We ran r²SCAN on Sr2CaPt [Pnma] and found that its absolute value of the nuclear quadrupole coupling constant of calcium is 3.61 MHz and its highest Ca NQR frequency is 0.769 MHz. We ran r²SCAN on intermetallic ScZrRh6 [P63/mmc] and found that its absolute value of the nuclear quadrupole coupling constant of zirconium is 2.37 MHz and its highest Zr NQR frequency is 0.712 MHz. When intermetallic Ti2Ni2GaBi [I-42d] is calculated with r²SCAN, the absolute value of the nuclear quadrupole coupling constant of nickel is 16.7 MHz, the highest Ni NQR frequency is 9.51 MHz, the principal EFG component Vzz at the Ga site is -1.99 ×10²¹ V/m², the (Vxx − Vyy)/Vzz at the Ga site is 0.00, the absolute value of the nuclear quadrupole coupling constant of gallium is 8.22 MHz and the highest Ga NQR frequency is 4.11 MHz. We ran r²SCAN on CaLaCo2 [Amm2] and found that its absolute value of the nuclear quadrupole coupling constant of lanthanum is 39.3 MHz and its highest La NQR frequency is 8.00 MHz. When BiInSn2Te4 (bismuth indium tin telluride) [I-4m2] is calculated with r2SCAN+rVV10, the absolute value of the nuclear quadrupole coupling constant of indium is 31.0 MHz and the highest In NQR frequency is 5.17 MHz. We ran r2SCAN+rVV10 on Cs2CuMnSe4 (cesium copper manganese selenide) [Fddd] and found that its absolute value of the nuclear quadrupole coupling constant of copper is 1.19 MHz, its highest Cu NQR frequency is 0.597 MHz, its principal EFG component Vzz at the Mn site is -0.24 ×10²¹ V/m², its (Vxx − Vyy)/Vzz at the Mn site is 0.34, its absolute value of the nuclear quadrupole coupling constant of manganese is 1.92 MHz and its highest Mn NQR frequency is 0.563 MHz. When intermetallic La2Ni3Ir [R-3m] is calculated with r²SCAN, the absolute value of the nuclear quadrupole coupling constant of nickel is 11.4 MHz and the highest Ni NQR frequency is 6.24 MHz. We ran r2SCAN+rVV10 on BaGa2SnS6 (barium gallium tin sulfide) [C2/c] and found that its absolute value of the nuclear quadrupole coupling constant of gallium is 6.38 MHz, its highest Ga NQR frequency is 3.57 MHz, its principal EFG component Vzz at the Sn site is 5.48 ×10²¹ V/m² and its (Vxx − Vyy)/Vzz at the Sn site is 0.69. We ran r²SCAN on Zr2TiAgN (zirconium titanium silver nitride) [P4/mmm] and found that its absolute value of the nuclear quadrupole coupling constant of nitrogen is 0.482 MHz and its highest N NQR frequency is 0.371 MHz. When BaH2Br4 [Fdd2] is calculated with r2SCAN+rVV10, the absolute value of the nuclear quadrupole coupling constant of hydrogen is 0.052 MHz and the highest H NQR frequency is 0.039 MHz. We ran r²SCAN on MgHf2TiN4 (magnesium hafnium titanium nitride) [Imma] and found that its absolute value of the nuclear quadrupole coupling constant of titanium is 4.85 MHz and its highest Ti NQR frequency is 1.04 MHz. We ran r²SCAN on GeV4Te4S4 [F-43m] and found that its absolute value of the nuclear quadrupole coupling constant of sulfur is 5.80 MHz and its highest S NQR frequency is 2.91 MHz.